DFT results

Within PET-OMat-S (machine-learned potential), LiHfIrPb (F-43m) is found to have a shear modulus (Hill average) of 58.02 GPa, a Young's modulus (Hill average) of 151.8 GPa, an elastic constant C11 of 180.1 GPa, an elastic constant C12 of 108.0 GPa, an elastic constant C44 of 79.84 GPa and a Poisson's ratio (Hill average) of 0.308.
Sr4Sb2O (I4mm) (-2% uniaxial strain along [001]) was studied in SevenNet-0+D3(BJ) (machine-learned potential), where its volume equals 29.4 Å³/atom.
Within PET-OMat-S (machine-learned potential), Cu2HgSnSTe2Se (Cm) is found to have a shear modulus (Hill average) of 18.60 GPa, a Young's modulus (Hill average) of 49.49 GPa, a Poisson's ratio (Hill average) of 0.330, a longitudinal speed of sound in a polycrystal of 3.445 km/s, a transverse speed of sound in a polycrystal of 1.735 km/s and an elastic Debye temperature of 192.4 K.
Within PBEsol, tetragonal SnCaAg<sub>2</sub>S<sub>4</sub> (I-42m) is found to have a shear modulus (Hill average) of 8.87 GPa, a Young's modulus (Hill average) of 25.21 GPa, an elastic constant C11 of 70.03 GPa, an elastic constant C12 of 63.65 GPa and an elastic constant C13 of 48.48 GPa.
tetragonal Cd<sub>4</sub>YSr (I-4m2) was studied in HSE06, where its volume equals 29.0 Å³/atom.
Cd2Pb2P3Sb (C2) was studied in AM05 (remark: doubtful: it includes the strain energy of another functional's geometry), where its formation energy equals 0.12 eV/atom.
Within HISS+SOC, orthorhombic Li<sub>4</sub>K<sub>2</sub>PSb (Pmm2) is found to have a bulk modulus of 21 GPa.
tetragonal AgRb<sub>5</sub>SOTe (P4mm) was studied in SevenNet-l3i5 (machine-learned potential), where its elastic constant C44 equals 0.60 GPa and its Poisson's ratio (Hill average) equals 0.411.
Within r2SCAN, hexagonal ZnTi<sub>3</sub>N (P6<sub>3</sub>/mmc) is found to have a phonon-limited resistivity at 300 K of 23.8 μΩ cm.
Within HSE06, Ba2TiPtO6 (Fm-3m) (on the lattice of Ba2ZrPtO6) is found to have a calculated smallest direct gap of 2.189 eV.
orthorhombic GaHf<sub>2</sub>In<sub>3</sub>Pd<sub>6</sub> (Cmmm) was studied in SevenNet-l3i5 (machine-learned potential), where its formation energy equals -0.64 eV/atom.
Within PBEsol, tetragonal GaHg<sub>2</sub>AgS<sub>4</sub> (I-42m) is found to have a shear modulus (Hill average) of 18.31 GPa, a Young's modulus (Hill average) of 50.26 GPa, an elastic constant C11 of 81.25 GPa, an elastic constant C12 of 59.14 GPa, an elastic constant C13 of 58.24 GPa and an elastic constant C33 of 77.21 GPa.
Within r2SCAN, rhombohedral Al<sub>4</sub>InN<sub>2</sub>Sb<sub>3</sub> (R3m) (remark: doubtful) is found to have a density of states within about 0.2 eV of the Fermi level of 0.158 states/eV per atom.
rhombohedral In<sub>2</sub>SnSe<sub>4</sub> (R-3m) was studied in SCAN+rVV10, where its volume equals 25.9 Å³/atom.
tetragonal InYSbAsO<sub>8</sub> (I-4m2) was studied in r2SCAN, where its lowest optical phonon at the zone centre (negative if imaginary) equals 63.65 cm⁻¹, its mean electronic relative permittivity equals 3.764, its long-wavelength refractive index (mean over directions) equals 1.940 and its birefringence (extraordinary less ordinary index) equals 0.135.
V6PdSi (Pm-3) was studied in PBEsol, where its volume equals 13.0 Å³/atom.